DFT results

antiperovskite Sc3InN (space group Pm-3m), -1.2% uniaxial strain along [110]; HISS (remark: without LO-TO splitting); highest optical phonon frequency at Γ: 501 cm^-1
Ba3Sr3As4P2 (space group P-62m); DFT-r2SCAN; a-axis length: 8.412 Å; cell length c: 6.419 Å; mass density: 4.375 g/cc; mean nearest-neighbour (NN) spacing: 2.821 Å
K4H2SeSI2 (space group Pm); DFT-HSE06 (remark: doubtful: it includes the strain energy of another functional's geometry); ΔE_mix vs. P21/m K2HSI and P21/m K2HSeI: 1.323 meV per atom
InAlSe2Te (space group Cm); r2SCAN+D3(BJ); shortest center-to-vertex distance in the Te coordination polyhedron: 2.804 Å; distance from Te to its farthest first-shell neighbor: 2.866 Å